Computed values

Formula & Functional & Remark & d(Rh–C) at the transition state for the bond being cleaved [angstrom] & ν‡ (magnitude of the imaginary frequency, fixed slab) [1/cm] & Transition-state net Bader charge of the adsorbate [e] & ZPE correction to the forward barrier [eV] \\
\hline
the reaction Rh(CH2CHCHCH2)(Cp)* → Rh(Cp)* + CH2CHCHCH2* on Rh(100) & rev-vdW-DF2 & it probably has a faster way to split & 3.08 & 92 & -0.38 & -0.01 \\